TaNb5As3P3 (Cm, monoclinic) | RPBE | density of states within about 0.4 eV of the Fermi level 0.281 states/eV per atom
W2GeSiO8 (C2/m) | DFT-LDA | density of states within about 0.4 eV of the Fermi level 0.306 states/eV per atom
RuCo3Si8 (R-3m, rhombohedral), (0001)-plane biaxial strain: -1.2% | GGA-PBEsol | density of states within about 0.4 eV of the Fermi level 0.337 states/eV per atom | energy relative to the unstrained cell 3.948 meV/atom | mean in-plane stress, positive in tension -4.073 GPa
NbW3S8 (P-6m2, hexagonal) | DFT-LDA (remark: doubtful) | density of states within about 0.4 eV of the Fermi level 0.185 states/eV per atom
HfVN2 (P-6m2, hexagonal) | GGA-PBE | density of states within about 0.4 eV of the Fermi level 0.492 states/eV per atom
TaVS5 (Cmmm, orthorhombic) | GGA-PBE | density of states within about 0.4 eV of the Fermi level 0.605 states/eV per atom
Ta3NbNi8 (P3m1, trigonal), shear strain of +1.5% between the [0001] and [1-100] directions | AM05 | density of states within about 0.4 eV of the Fermi level 1.274 states/eV per atom
LiPbTiH6 (P42/mmc, tetragonal) | GGA-PBE | density of states within about 0.4 eV of the Fermi level 0.291 states/eV per atom | energy relative to the F-43m order 33.37 meV/atom